DFT results

1. BaIr in Pm-3m: DFT-PBE magnetization M 0.00 μB per atom
2. YCoGa2 in Cmcm: DFT-r2SCAN magnetization M 0.00 μB per atom
3. cesium lutetium telluride (CsLuTe2) in P-3m1: r2SCAN+rVV10 magnetization M 0.00 μB per atom
4. Ce2N2Te in I4/mmm: DFT-r2SCAN magnetization M 0.00 μB per atom
5. copper tantalum sulfide (CuTaS3) in Pnma: DFT-r2SCAN magnetization M 0.00 μB per atom
6. intermetallic Y2Co in I4/mcm: DFT-PBE magnetization M 0.00 μB per atom
7. titanium technetium phosphide (TiTcP) in P-62m: DFT-PBE magnetization M 0.00 μB per atom
8. intermetallic La5Sn3 in I4/mcm: DFT-PBE magnetization M 0.00 μB per atom
9. cesium calcium tin chloride (Cs3CaSnCl7) in I4mm: r2SCAN+rVV10 magnetization M 0.00 μB per atom
10. BrO2Pb2Tl in Cmcm: HSE06+D3 magnetization M 0.00 μB per atom
11. ClSiY in Cmcm: r2SCAN+rVV10 magnetization M 0.00 μB per atom
12. Cl2SeSr2 in P-3m1: r2SCAN+rVV10 magnetization M 0.00 μB per atom